DFT results

Task: estimate the one-shot HSE06 on r2SCAN+rVV10 orbitals and geometries result for a free-standing Hf0.5Zr0.5O2 slab (parent phase: polar orthorhombic Pca21, orientation: (001), cation layers: 2) (polar axis c, Hf and Zr in alternate planes, with 2 × (O replaced by 2 F) on each face per 26 Å² cell, faces named by its polarization as cut) (remark: not checked against measurements; the film left that phase as it relaxed, and what it became depends on the search).
Answer: area-normalized excess energy ΔE/2A (average of both faces, relative to the crystal and free HF and H2O at 0 K) -1.458 J m⁻² and E_rel w.r.t. bulk monoclinic P21/c, HF(g) and H2O(g) at 0 K -1136.6 meV per cation

Task: estimate the LDA on r2SCAN+rVV10 geometries result for a free-standing (101) film of 8 cation layers cut from polar orthorhombic (Pca21) HfO2 (polar axis c, with 2 × (O replaced by 2 F) on each face per 36 Å² cell) (remark: not checked against measurements; includes the effect of the field from its faces' net charge; it may have no barrier to the lower form; only metastable).
Answer: area-normalized excess energy ΔE/2A (average of both faces, relative to the crystal and free HF and H2O at 0 K) -0.138 J m⁻², E_rel w.r.t. bulk monoclinic P21/c, HF(g) and H2O(g) at 0 K 9.3 meV per cation and energy of the exchange reaction between the bare film and HF, evolving H2O, per O replaced by 2 F (negative if exothermic) -2.663 eV

Task: estimate the r2SCAN on r2SCAN+rVV10 geometries result for the 2-cation-layer free-standing (111) slab of cubic P-43m ZrO2 (bare) (remark: not checked against measurements; the film left that phase as it relaxed, and what it became depends on the search).
Answer: slab energy in excess of the bulk crystal divided by the total area of both surfaces 1.113 J m⁻², relative energy ΔE referenced to monoclinic P21/c bulk 895.6 meV per cation and unsigned vacuum potential jump ΔV_vac between opposite faces 0.00 eV